Within r2SCAN with HSE06's shift, amorphous 49.7MgO·24.2Al2O3·26.1SiO2 (remark: a learned potential made the glass) is found to have a calculated optical band gap (Tauc) of 5.317 eV and a refractive index at 633 nm of 1.629.